Calculated properties

r2SCAN+U and HSE06 gives CaLaMo2O8 in I-4 a stiffness matrix element C16 of 28.5 GPa.
r2SCAN meta-GGA gives Pb2ZrTiO6 in Cm a stiffness matrix element C11 of 146 GPa, a stiffness matrix element C12 of 55.6 GPa, a stiffness matrix element C13 of 99.5 GPa, a stiffness matrix element C22 of 228 GPa, a stiffness matrix element C23 of 96.0 GPa and a stiffness matrix element C33 of 216 GPa.
r2SCAN meta-GGA predicts that orthorhombic IrAsS in Pca21 has a stiffness matrix element C44 of 101 GPa, a stiffness matrix element C55 of 98.9 GPa and a stiffness matrix element C66 of 101 GPa.
r2SCAN+U and HSE06 predicts that tetragonal GeMoO4 in I41md has a stiffness matrix element C11 of 492 GPa, a stiffness matrix element C12 of 37.2 GPa, a stiffness matrix element C13 of 168 GPa, a stiffness matrix element C33 of 531 GPa, a stiffness matrix element C44 of 95.8 GPa and a stiffness matrix element C66 of 52.5 GPa.
r2SCAN+rVV10 and r2SCAN predicts that monoclinic SrAg2SnSe2S2 in C2 has a stiffness matrix element C46 of -0.1 GPa.
r2SCAN+U and HSE06 gives monoclinic InAlCrF6 in C2 a stiffness matrix element C44 of 10.9 GPa, a stiffness matrix element C55 of 9.8 GPa, a stiffness matrix element C66 of 13.7 GPa, a stiffness matrix element C15 of 2.6 GPa, a stiffness matrix element C25 of -4.4 GPa and a stiffness matrix element C35 of -1.6 GPa.
r2SCAN+rVV10 and r2SCAN predicts that monoclinic AuPS2 in Pm has a stiffness matrix element C44 of 11.0 GPa, a stiffness matrix element C55 of 12.5 GPa, a stiffness matrix element C66 of 5.0 GPa, a stiffness matrix element C15 of -8.3 GPa, a stiffness matrix element C25 of -1.2 GPa and a stiffness matrix element C35 of 1.1 GPa.
r2SCAN+rVV10 and r2SCAN predicts that monoclinic AgAlTeSe in Cc has a stiffness matrix element C46 of -1.5 GPa.
r2SCAN meta-GGA predicts that orthorhombic SmBS3 in Pna21 has a stiffness matrix element C11 of 84.6 GPa, a stiffness matrix element C12 of 55.4 GPa, a stiffness matrix element C13 of 48.8 GPa, a stiffness matrix element C22 of 67.1 GPa, a stiffness matrix element C23 of 44.5 GPa and a stiffness matrix element C33 of 102 GPa.
r2SCAN+U and HSE06 gives monoclinic In3MoO7 in P21 a stiffness matrix element C11 of 302 GPa, a stiffness matrix element C12 of 145 GPa, a stiffness matrix element C13 of 117 GPa, a stiffness matrix element C22 of 250 GPa, a stiffness matrix element C23 of 88.1 GPa and a stiffness matrix element C33 of 224 GPa.
r2SCAN+rVV10 and r2SCAN gives SrAu2SnSe4 in I222 a stiffness matrix element C44 of 3.9 GPa, a stiffness matrix element C55 of 16.2 GPa and a stiffness matrix element C66 of 7.5 GPa.
r2SCAN meta-GGA predicts that CdGaON in Pca21 has a stiffness matrix element C44 of 44.6 GPa, a stiffness matrix element C55 of 55.3 GPa and a stiffness matrix element C66 of 42.8 GPa.
r2SCAN+U gives K2NiF4-type SrLaCoO4 in I4mm a stiffness matrix element C11 of 325 GPa, a stiffness matrix element C12 of 63.5 GPa, a stiffness matrix element C13 of 97.2 GPa, a stiffness matrix element C33 of 293 GPa, a stiffness matrix element C44 of 80.0 GPa and a stiffness matrix element C66 of 84.1 GPa.
r2SCAN meta-GGA predicts that cubic Na2MoO3(SeO3) in P213 has a stiffness matrix element C11 of 70.9 GPa, a stiffness matrix element C12 of 35.0 GPa and a stiffness matrix element C44 of 30.8 GPa.
r2SCAN+rVV10 and r2SCAN predicts that CdZnSe2 in Pmn21 has a stiffness matrix element C11 of 85.9 GPa, a stiffness matrix element C12 of 50.1 GPa, a stiffness matrix element C13 of 38.7 GPa, a stiffness matrix element C22 of 92.9 GPa, a stiffness matrix element C23 of 41.5 GPa and a stiffness matrix element C33 of 99.1 GPa.
r2SCAN+rVV10 and r2SCAN predicts that CsTlBr4 in P212121 has a stiffness matrix element C11 of 17.5 GPa, a stiffness matrix element C12 of 9.9 GPa, a stiffness matrix element C13 of 7.0 GPa, a stiffness matrix element C22 of 20.2 GPa, a stiffness matrix element C23 of 6.0 GPa and a stiffness matrix element C33 of 22.4 GPa.
r2SCAN+rVV10 and r2SCAN predicts that orthorhombic stannous oxide in Pmn21 has a stiffness matrix element C44 of 17.9 GPa, a stiffness matrix element C55 of 28.7 GPa and a stiffness matrix element C66 of 6.9 GPa.
r2SCAN meta-GGA gives monoclinic Ge2Ta2O8(SO4) in Cc a stiffness matrix element C46 of -11.0 GPa.
r2SCAN+rVV10 and r2SCAN predicts that hexagonal molybdenum ditelluride in P-6m2 has a stiffness matrix element C11 of 126 GPa, a stiffness matrix element C12 of 34.2 GPa, a stiffness matrix element C13 of 13.7 GPa, a stiffness matrix element C33 of 34.9 GPa and a stiffness matrix element C44 of 9.3 GPa.
r2SCAN meta-GGA predicts that LaSnF7 in P21 has a stiffness matrix element C46 of 2.5 GPa.
r2SCAN meta-GGA gives tetragonal CuMg2GaSe4 in I-42m a stiffness matrix element C11 of 74.5 GPa, a stiffness matrix element C12 of 49.0 GPa, a stiffness matrix element C13 of 48.6 GPa, a stiffness matrix element C33 of 79.4 GPa, a stiffness matrix element C44 of 28.9 GPa and a stiffness matrix element C66 of 34.0 GPa.
r2SCAN+rVV10 and HSE06 predicts that monoclinic C5H4MnN2O5 in P21 has a stiffness matrix element C44 of 10.0 GPa, a stiffness matrix element C55 of 19.5 GPa, a stiffness matrix element C66 of 11.3 GPa, a stiffness matrix element C15 of -11.8 GPa, a stiffness matrix element C25 of -6.7 GPa and a stiffness matrix element C35 of -6.1 GPa.
r2SCAN+U and HSE06 predicts that orthorhombic ZnCo3F8 in C222 has a stiffness matrix element C44 of 16.0 GPa, a stiffness matrix element C55 of 27.1 GPa and a stiffness matrix element C66 of 24.2 GPa.
r2SCAN meta-GGA gives Ba3(BO3)(PO4) in P63mc a stiffness matrix element C11 of 106 GPa, a stiffness matrix element C12 of 65.9 GPa, a stiffness matrix element C13 of 38.1 GPa, a stiffness matrix element C33 of 129 GPa and a stiffness matrix element C44 of 29.2 GPa.